We ran r²SCAN on an O atom (neighbours Ga at 1.87 Å (which has 4 O), Ga at 1.87 Å (4 O), In at 2.20 Å (3 O); 3.92 Å from the defect) at an O vacancy holding one H (charge 0; as H on metal; the missing O was bonded to 1 In and 2 Zn; nearest metals Zn at 1.6 Å, Zn at 2.0 Å, In at 2.1 Å, Zn at 3.8 Å and In at 4.0 Å) in low-density amorphous InGaZnO4 (5.24 g/cm³) (remark: not checked against measurements; a learned potential made the glass; it may ionize in a larger cell; this form is never the stable one in HSE06) and found that its isotropic ¹⁷O hyperfine coupling is -115 MHz, its principal ¹⁷O hyperfine value (smallest in size) is -108 MHz, its principal ¹⁷O hyperfine value (middle in size) is -108 MHz and its principal ¹⁷O hyperfine value (largest in size) is -130 MHz.